Calculated properties

orthorhombic Pt$_{5}$PdCo$_{4}$Ni$_{2}$ (space group Imm2, No. 44)
functional: r2SCAN meta-GGA
remark: doubtful: the run may have ended in a false, metastable or unconverged electronic or spin state
average bond length from Co to its 12 closest atoms: 2.660 Å

monoclinic MnCoPtNi$_{6}$ (space group Cm, No. 8)
functional: DFT (PBEsol)
average bond length from Co to its 12 closest atoms: 2.505 Å
average bond length from Mn to its 12 closest atoms: 2.525 Å